DFT results

Crystal, System, Theory, Remark, Surface-modification-induced change in vacuum level relative to the electrostatic potential at the slab center [eV]
"initially bare tetragonal SrTiO3(001), TiO2-ended, after replacing 5.0 O per nm² by S", 1.21 nm² cell, HSE06//r2SCAN+rVV10, "a rebuilt layer, which a real surface needn't reach", 0.90